- amorphous As2Se3, reaction Se-Se + H2O → Se-OH + H-Se of one molecule with one Se-Se bond, mean over 3 typical bonds: r²SCAN+rVV10 (remark: this method missed its lab check on reaction energies; a learned potential made the glass; many such bonds gave no path) reaction energy relative to the gas-phase molecule and the pristine glass (negative = exothermic) 1.10 eV
- the reaction Ir(cyclo[C(CH2CH2)CHCHCHCH])* → Ir* + cyclo[C(CH2CH2)CHCHCHCH]* on Ir(100): r²SCAN+rVV10//rev-vdW-DF2 (remark: this method puts whole depositions too far uphill; an adsorbate's ring lies on the surface, and has nearly left its metal) energy of reaction with all species adsorbed separately 0.02 eV
- amorphous SiO2 with 4.1 OH per nm², reaction (O)2Zr(NMe2)2* + H2O → (O)2Zr(NMe2)(OH)* + HNMe2 (co-reactant's ligand exchange; following O-H* + Zr(NMe2)4 → O-Zr(NMe2)3* + HNMe2 and then O-H* + O-Zr(NMe2)3* → (O)2Zr(NMe2)2* + HNMe2; the grafted Zr is bonded to two O and one OH of the surface), 1.45 nm² cell: r²SCAN+rVV10 (remark: not checked against measurements; one patch of a glass that a learned potential made) energy of the separated products relative to the separated reactants -0.51 eV, reaction energy from separated reactants to separated products at the most favorable site found -0.61 eV, ΔE (separated reactants → adsorbed products, before desorption) -1.66 eV, energy cost of releasing the product molecule from the surface into the gas phase 1.15 eV
- (110) NiF$_{2}$ surface, ligand transfer F* + AlCl(CH3)2 → Cl* + AlF(CH3)2, which hands Cl to a top Ni atom (originally bonded to 5 F), 1.20 nm² cell: r²SCAN+rVV10 (remark: not checked against measurements; the ligand ends on another atom) reaction energy from the most strongly bound state found to the separated products 2.33 eV
- reaction Ti(N(CH3)2)2Cl2* + Si* → Ti(N(CH3)2)2Cl* + SiCl* on Si-terminated C49-TiSi2(021) (axes a < c < b): optB88-vdW//rev-vdW-DF2 (remark: this method puts whole depositions too far uphill) energy of reaction with all species adsorbed separately -0.14 eV
- W–C$_{6}$H$_{6}$ bond cleavage in adsorbed W(C$_{6}$H$_{6}$), giving W* + C$_{6}$H$_{6}$*, on W(110): rev-vdW-DF2 (remark: this method puts whole depositions too far uphill; an adsorbate's ring lies on the surface, and has nearly left its metal) energy of reaction with all species adsorbed separately -0.04 eV
- Ge(100)-(2×1) surface with every surface dimer terminated by one I per atom, etch step (*Ge)2(*GeI)GeI + H(g) → Ge-H-Ge, with the radical bridging the two atoms whose bond has parted (H• breaking the Ge-Ge dimer bond), 1.28 nm² cell: rev-vdW-DF2//r²SCAN+rVV10 (remark: not checked against measurements; its electronic state is in doubt) energy of the product relative to the separated reactants -1.43 eV
- hydroxylated monoclinic-phase HfO$_{2}$(-111) at 2.3 terminal OH, 2.3 bridging OH and 2.3 H$_{2}$O per nm², reaction O-H* + WF6 → O-WF5* + HF (first ligand exchange), 1.31 nm² cell: rev-vdW-DF2//r²SCAN+rVV10 (remark: not checked against measurements; other bonds change too) energy of the separated products relative to the separated reactants -0.88 eV
- amorphous Si$_{3}$N$_{4}$ surface with 4.3 F/nm² and 4.3 NH/nm², etch step (*N)3SiF + H(g) → (*N)2SiHF + *N• (H• breaking the Si-N back bond, from the Si side), at a site with one Si that starts bonded to F at 1.58, N at 1.73, N at 1.77 and N at 1.80 Å, whose 1.80 Å bond breaks, 1.16 nm² cell: RPBE//r²SCAN+rVV10 (remark: not checked against measurements; its edge-sharing tetrahedra may be unusually reactive; one patch of a glass that a learned potential made; one site of one small amorphous model; the surface is metastable, as it has a lower form) energy change on forming the product from the separated reactants -0.63 eV
- uncovered Pt(111) surface, reaction AlHMe2 → AlMe2* + H* (dissociative adsorption), 1.07 nm² cell: RPBE//r²SCAN+rVV10 (remark: not checked against measurements; its electronic state is in doubt; other bonds change too) E(product) − E(separated reactants) -2.35 eV
- bare α-Al2O3(1-102), etch step *OH + *OH → *O + H2O(g) (H2O forming from OH and a neighbouring OH; once the site has reacted with 2 HBr), 1.22 nm² cell: rev-vdW-DF2//r²SCAN+rVV10 (remark: not checked against measurements; the initial surface may have a lower form) energy change on reaction to the separated products 2.78 eV, E(adsorbed products) − E(reactants), before desorption 1.33 eV
- amorphous Si2N2O with 1.7 NH2, 3.4 OH and 3.4 NH per nm², etch step (*NH)2(*O)Si(OH) + HF(g) + HF(g) → (*NH)2SiF(OH) + *OH + HF(g) (HF breaking the Si-O back bond, with a second HF as the proton's relay), at the Si that starts bonded to O at 1.62, O at 1.66, N at 1.70 and N at 1.73 Å, whose 1.66 Å bond breaks, 1.18 nm² cell: rev-vdW-DF2//r²SCAN+rVV10 (remark: not checked against measurements; its edge-sharing tetrahedra may be unusually reactive; one patch of a glass that a learned potential made; one site of one small amorphous model; the surface is metastable, as it has a lower form) energy of the separated products relative to the separated reactants -0.67 eV, energy of the adsorbed products relative to the separated reactants -1.01 eV, energy required to desorb the volatile reaction product 0.34 eV